Compound; Case; Theory; Remark; Quadrupole coupling C_Q of ⁶⁷Zn [MHz]
amorphous InGaZnO4; "Zn atom (bonded to 4 O; 2.71 Å from the defect) at interstitial H (charge -1; as a hydroxyl; nearest metals Ga at 2.3 Å, Ga at 2.4 Å, Ga at 2.7 Å, Zn at 2.7 Å and Zn at 2.7 Å)"; LAK on r²SCAN geometries; "such values missed their lab check; a learned potential made the glass; the structure isn't a minimum in HSE06; it may ionize in a larger cell; metals trap two of the electrons, and in HSE06 such forms are almost never as stable as charge +1; includes a lasting rearrangement of the glass"; 27.6